Calculated properties

Calculations on the cleavage of the Si–Si bond in the Si cluster model Si(SiH<sub>3</sub>)<sub>2</sub>(OH)-SiH<sub>3</sub> by NH<sub>3</sub> in water (1 M etchant plus 3 more explicit water molecules, associative channel, second alternative to the lowest channel identified) with ωB97M-V/C-PCM//B3LYP-D4 (remark: this method missed its lab check; rough, as a constrained structure stands in for a saddle) yield an overall free-energy barrier ΔG‡ (25 °C, largest climb from the reactants or any earlier minimum) of 131.7 kJ/mol.

With r²SCAN, we obtain for wurtzite GaN co-doped with Mg (4.17% of cation sites) and Ge (4.17% of cation sites) (stress-free, one Ga<sub>44</sub>Mg<sub>2</sub>Ge<sub>2</sub>N<sub>48</sub> SQS, homogeneous ferroelectric reversal along the path through the layered-hexagonal nonpolar reference) (remark: not checked against measurements) a polarisation switching barrier of 475.3 meV per formula unit, a ΔE between final and initial polarization states, E<sub>final</sub> − E<sub>initial</sub>, with dopants kept on their original sites of 0.5 meV per formula unit and a switched charge density along c divided by two (P<sub>s</sub>) of 133.1 μC/cm².

With HSE, we obtain for diffusion of Si-site Te via Si vacancies in 3C-SiC (space group No. 216) (path: the lowest for long-range travel, charge +1) (remark: not checked against measurements) a migration energy of 6.14 eV.

Calculations on the reaction O-B(OiPr)2* + H2O → O-B(OH)(OiPr)* + iPrOH (co-reactant's ligand exchange; following O-H* + B(OiPr)3 → O-B(OiPr)2* + iPrOH; the grafted B is bonded to one O of the surface) on α-cristobalite SiO<sub>2</sub>(101) surface with 4.9 single silanol groups/nm² (lateral cell size 1.63 nm²) with transition-state theory on RPBE//r2SCAN+rVV10 (remark: r2SCAN+rVV10 missed its lab check on barriers) yield a log10 of the barrier-crossing rate in s⁻¹ per vacant site from the gas phase at 100 °C and 1 Torr of -7.6, a log10 of the barrier-crossing rate in s⁻¹ per vacant site from the gas phase at 200 °C and 1 Torr of -5.9, a log10 of the barrier-crossing rate in s⁻¹ per vacant site from the gas phase at 300 °C and 1 Torr of -4.9 and a log10 of the barrier-crossing rate in s⁻¹ per vacant site from the gas phase at 400 °C and 1 Torr of -4.1.